Simulation summary

Q: What does DFT (PBE) give for a (010)-oriented orthorhombic ordered Hf0.5Ti0.5Si surface [Pmc2_1] (10.3 Å thick)?
A: The average distance from each atom to its closest neighbor is 2.516 Å, the film thickness t from the outermost nuclear positions is 9.333 Å and the minimum interatomic distance is 2.388 Å.

Task: estimate the DFT (PBEsol) result for a (100)-oriented orthorhombic Ti2Ni2GeSi surface [Pmn2_1] (7.3 Å thick).
Answer: average distance from each atom to its closest neighbor 2.360 Å, film thickness t from the outermost nuclear positions 5.995 Å and minimum interatomic distance 2.245 Å

Task: estimate the DFT (PBE) result for a (110)-oriented tetragonal Mg2SO surface [P4/mmm] (4.9 Å thick).
Answer: average distance from each atom to its closest neighbor 2.201 Å, film thickness t from the outermost nuclear positions 3.248 Å and minimum interatomic distance 1.962 Å

Q: What does DFT (PBE) give for a (110)-oriented sodium chloride surface (10.1 Å thick)?
A: The average distance from each atom to its closest neighbor is 2.766 Å, the film thickness t from the outermost nuclear positions is 8.062 Å and the minimum interatomic distance is 2.714 Å.